Simulation summary

compound & system & theory & remark & result \\
\hline
hydrolysis of Si(OH)$_{2}$F–OSiH$_{3}$ (a cluster mimicking SiO$_{2}$) at the Si–O bond promoted by H$_{2}$SO$_{4}$(aq) & 3 extra explicit H2O, [preassociated etchant] = 1 M, associative mechanism & PBE0-D3(BJ)/SMD//B3LYP-D4 & this method missed its lab check & free energy of the Si–O bond-breaking transition state TS4 relative to the isolated reactants at 25 °C 66.5 kJ mol⁻¹; ΔG of the product complex vs. separated reactants (25 °C) 25.3 kJ mol⁻¹ \\
layered hexagonal AlN (layers constrained to be planar) co-doped with 8.33% Zn on the cation sublattice and 8.33% O on the anion sublattice & 0 GPa, Al$_{44}$Zn$_{4}$N$_{44}$O$_{4}$ quasirandom supercell, single configuration & r²SCAN+rVV10 & - & effective coordination number (ECN) of Al 4.6; mean bond length around Al 1.938 angstrom; effective coordination number (ECN) of Zn 4.7; mean bond length around Zn 2.062 angstrom; effective coordination number (ECN) of N 4.6; mean bond length around N 1.944 angstrom \\
a 6-layer stack of H-MoTe2 in AbA BcB CaC AbA BcB CaC stacking & sites lettered from the bottom, anions in capitals & HSE06 on r²SCAN+rVV10 geometries & not checked against measurements & layer 5 contribution to the CBM (layers counted from the bottom) 2 %; layer 6 contribution to the CBM (layers counted from the bottom) 0.00 % \\
surface dissociation step H$_{2}$(ad) → 2 H(ad) on molybdenum(110) with a pre-existing chlorine coverage of 8.9 atoms per nm² & slab area 1.12 × 10⁻¹⁴ cm² per cell & harmonic transition-state theory on RPBE//rev-vdW-DF2 & - & log10 of the forward rate coefficient in s⁻¹ at 200 °C 0.7; log10 of the forward rate coefficient in s⁻¹ at 300 °C 2.2; log10 of the forward rate coefficient in s⁻¹ at 400 °C 3.2; log10 of the probability of reaction per impinging gas molecule at 300 °C, provided the layer does not block it -9.9 \\
the gas-phase reaction Mn(CO)4 → Mn(CO)3 + CO & - & a collision-limit estimate on ωB97M-V//PBE0-D3(BJ) & not checked against measurements; the functionals disagree widely; a ground state's spin is unsure & upper-bound log10 k(p→∞) at 200 °C, with k in s⁻¹ 7.9; upper-bound log10 k(p→∞) at 300 °C, with k in s⁻¹ 9.9; upper-bound log10 k(p→∞) at 400 °C, with k in s⁻¹ 11.3 \\
amorphous In-Ga-Zn oxide (In:Ga:Zn = 2:1:1) & O atom (bonded to 1 In and 3 Zn; to 1 In and 4 Zn without the defect; 3.73 Å from the defect) at an O vacancy (charge +2; the missing O was bonded to 2 In and 1 Ga; nearest metals In at 2.2 Å, Ga at 2.7 Å, Zn at 2.7 Å, In at 2.7 Å and Zn at 3.0 Å) & HSE06 on r²SCAN geometries & such values missed their lab check; a learned potential made the glass & ¹⁷O quadrupole coupling C_Q (eQV_zz/h) 1.97 MHz \\
the aqueous oxidation of the Si-Si bond of Si(SiH3)F2-SiH3 (a cluster model of silicon) by HO2⁻ & 3 further explicit waters, etchant at 1 mol/L, multistep oxidation & DLPNO-CCSD(T)/CBS//B3LYP-D4 plus ωB97M-V/SMD solvation & this method missed its lab check & largest free energy barrier at 25 °C measured from the reactants or any preceding minimum 26.8 kJ mol⁻¹; log10 k (Eyring, per bond, k in s⁻¹, 25 °C, 1 M etchant) 8.1 \\
TMGa precursor adsorbed on a bare (10$\bar{1}$0)-oriented AlN substrate & adsorbed without dissociation, 1.08/nm² & r²SCAN+rVV10 & not checked against measurements; partly dissociated, with a bond stretched by over 18%; at best metastable, as a reacted form is lower in r2SCAN+rVV10 & ΔE$_{ads}$ (negative means binding) -2.10 eV \\